Simulation summary

Calculations on the Al(C) defect in 4H-carborundum (hexagonal C site, spin moment 1 μB in charge state 0 and 0 μB in charge state -1, metastable in charge state -1) with r2SCAN meta-GGA (remark: the same atoms are lower as another defect; from an extrapolated curve; such barriers missed their lab check, and real ones can be far lower) yield a classical capture barrier from the configuration-coordinate curves (hole capture at charge -1) of 1.25 eV.

Calculations on N on O's site next to N on O's site in monoclinic HfO2 [P21/c] (on the O site with 3 Hf neighbours at a mean 2.08 Å and the O site with 3 Hf neighbours at a mean 2.08 Å, net spin 1 μB at charge +3 and 2 μB at charge +2, in a metastable form at charge +3) with HSE06 hybrid DFT (remark: it has rearranged away from the named sites; the spin is unsure; the host also self-traps holes; such barriers missed their lab check, and real ones can be far lower) yield a classical capture barrier from the configuration-coordinate curves (hole capture at charge +2) of 0.08 eV and a Marcus capture barrier (hole capture at charge +2) of 0.06 eV.

Calculations on Mn on Ga's site next to interstitial H in wurtzite GaN [P63mc] (net spin 3 μB at charge +2 and 4 μB at charge +1) with r2SCAN meta-GGA (remark: the pair isn't bound at some charges; the carrier changes its orbital on the way; from an extrapolated curve; such barriers missed their lab check, and real ones can be far lower) yield a classical capture barrier from the configuration-coordinate curves (electron capture at charge +2) of 0.95 eV, a Marcus capture barrier (electron capture at charge +2) of 1.10 eV and a Marcus capture barrier (hole capture at charge +1) of 0.08 eV.

With DD-r2SCAN, we obtain for C on O's site in bixbyite In2O3 [Ia-3] (net spin 1 μB at charge +5 and 0 μB at charge +4, in a metastable form at charge +4) (remark: it has rearranged away from the named sites; one charge is never the lowest (negative U); the same atoms are lower as another defect; an unsure charge correction; the host also self-traps holes; such barriers missed their lab check, and real ones can be far lower) a classical capture barrier from the configuration-coordinate curves (hole capture at charge +4) of 0.29 eV.

Calculations on the Sc(Ti) defect in anatase (titanium(IV) oxide) (overall spin moment 1 μB when the defect charge is 0, 0 μB when it is -1) with HISS (remark: the same atoms are lower as another defect; the carrier changes its orbital on the way; such barriers missed their lab check, and real ones can be far lower) yield a classical capture barrier from the configuration-coordinate curves (electron capture at charge 0) of 0.36 eV and a Marcus capture barrier (electron capture at charge 0) of 0.34 eV.

Calculations on the Al(Si)–Si(N) center in beta-trisilicon tetranitride (N site, CN = 3 (Si), d_avg = 1.73 Å, M = 1 μB (q = +3), 0 μB (q = +2), metastable at q = +3) with HSE06 hybrid DFT (remark: it has rearranged away from the named sites; one charge is never the lowest (negative U); such barriers missed their lab check, and real ones can be far lower) yield a classical capture barrier from the configuration-coordinate curves (hole capture at charge +2) of 0.21 eV and a Marcus capture barrier (hole capture at charge +2) of 0.21 eV.

With r2SCAN meta-GGA, we obtain for the Zr(Ga)–V(Ga) center in monoclinic gallium sesquioxide (on a 4-coordinated Ga (⟨Ga–O⟩ = 1.84 Å) and a 6-coordinated Ga (⟨Ga–O⟩ = 2.00 Å), M = 1 μB (q = -1) and 0 μB (q = -2), metastable structure at q = -1, -2) (remark: one charge is never the lowest (negative U); the host also self-traps holes; such barriers missed their lab check, and real ones can be far lower) a classical capture barrier from the configuration-coordinate curves (hole capture at charge -2) of 0.11 eV and a Marcus capture barrier (hole capture at charge -2) of 0.02 eV.

With HSE06 hybrid DFT, we obtain for W on Ga's site in zinc-blende GaAs [F-43m] (net spin 2 μB at charge +1 and 1 μB at charge 0) (remark: the spin is unsure; from an extrapolated curve; such barriers missed their lab check, and real ones can be far lower) a classical capture barrier from the configuration-coordinate curves (electron capture at charge +1) of 0.44 eV.

Calculations on the H(i) defect in zinc monoselenide (ZnSe) (overall spin moment 0 μB when the defect charge is +1, 1 μB when it is 0) with HSE06 hybrid DFT (remark: a lower electronic state was found; one charge is never the lowest (negative U); one vibration describes it poorly; such barriers missed their lab check, and real ones can be far lower) yield a classical capture barrier from the configuration-coordinate curves (hole capture at charge 0) of 0.15 eV.

With r2SCAN meta-GGA, we obtain for the B(Si)–V(Si) center in zinc-blende Si0.5Ge0.5 (ordered alloy, total magnetic moment 2 μB for q = -1 and 1 μB for q = -2) (remark: the spin is unsure; the pair isn't bound at some charges; from an extrapolated curve; such barriers missed their lab check, and real ones can be far lower) a classical capture barrier from the configuration-coordinate curves (hole capture at charge -2) of 0.45 eV.

Calculations on the V(O)–V(O) center in alpha-aluminum(III) oxide (overall spin moment 0 μB when the defect charge is +2, 1 μB when it is +1) with HSE06 hybrid DFT (remark: such barriers missed their lab check, and real ones can be far lower) yield a classical capture barrier from the configuration-coordinate curves (electron capture at charge +2) of 2.46 eV, a Marcus capture barrier (electron capture at charge +2) of 2.29 eV, a classical capture barrier from the configuration-coordinate curves (hole capture at charge +1) of 1.60 eV and a Marcus capture barrier (hole capture at charge +1) of 1.53 eV.

Calculations on Ta on Ga's site in zinc-blende GaP [F-43m] (net spin 1 μB at charge +1 and 2 μB at charge 0) with r2SCAN meta-GGA (remark: from an extrapolated curve; such barriers missed their lab check, and real ones can be far lower) yield a classical capture barrier from the configuration-coordinate curves (hole capture at charge 0) of 0.57 eV.

With r2SCAN meta-GGA, we obtain for the Mg(Ge) defect in α-quartz germanium(IV) oxide [P3121] (total magnetization (μB): 0 for q = 0, 1 for q = -1, metastable minimum for q = 0) (remark: it has rearranged away from the named sites; a lower electronic state was found; one vibration describes it poorly; from an extrapolated curve; such barriers missed their lab check, and real ones can be far lower) a classical capture barrier from the configuration-coordinate curves (electron capture at charge 0) of 0.06 eV.

With HSE06 hybrid DFT, we obtain for Al on Zn's site next to a vacancy of Ga in InGaZnO4 [P2/m] (with its cations ordered, net spin 1 μB at charge +1 and 0 μB at charge 0) (remark: one charge is never the lowest (negative U); the carrier changes its orbital on the way; from an extrapolated curve; such barriers missed their lab check, and real ones can be far lower) a classical capture barrier from the configuration-coordinate curves (hole capture at charge 0) of 0.01 eV.

Calculations on Ru on Zn's site in wurtzite ZnO [P63mc] (net spin 4 μB at charge +2 and 5 μB at charge +1, in a metastable form at charge +2) with HSE06 hybrid DFT (remark: a lower electronic state was found; one vibration describes it poorly; such barriers missed their lab check, and real ones can be far lower) yield a classical capture barrier from the configuration-coordinate curves (electron capture at charge +2) of 0.11 eV and a classical capture barrier from the configuration-coordinate curves (hole capture at charge +1) of 0.15 eV.

Calculations on C on Si's site next to interstitial N in diamond cubic Si [Fd-3m] (net spin 0 μB at charge +1 and 1 μB at charge 0) with DD-r2SCAN (remark: the carrier changes its orbital on the way; from an extrapolated curve; such barriers missed their lab check, and real ones can be far lower) yield a classical capture barrier from the configuration-coordinate curves (hole capture at charge 0) of 0.02 eV.